Computed values

CuAgSn<sub>6</sub> in R-3, rhombohedral / SevenNet-l3i5 (machine-learned potential) / E<sub>form</sub>: 0.07 eV per atom
Pr2Fe2O3Se2 in I4/mmm, -3% biaxial strain in the (001) plane / r²SCAN / average DOS within approximately ±0.2 eV of the Fermi level: 0.440 states/eV per atom / spin polarization around the Fermi energy: -3.49 % / largest local magnetic moment (spin contribution): 3.499 μ_B / ΔE vs. the undeformed cell: 20.67 meV atom⁻¹ / average of the two in-plane principal stresses (tension taken as positive): -6.782 GPa